Computed values

* Si(110) slab with every first-layer Si singly terminated by H, surface Si atom (bonded to H and 2 Si, and to O of the adsorbate; 0.3 Å above the adsorbate-free surface's top heavy atom; one of 2 alike) beside reacted RuO4 (split into HO3Ru (with H from the slab, on Si) and O (on Si)), areal coverage of 0.80 per square nanometer: r²SCAN+rVV10 (remark: other products may be lower) silicon–hydrogen bond length 1.50 angstrom, lower end of the Si–Si bond-length range 2.36 angstrom, longest Si-Si bond distance 2.38 angstrom, bond length between surface Si and adsorbate O 1.68 angstrom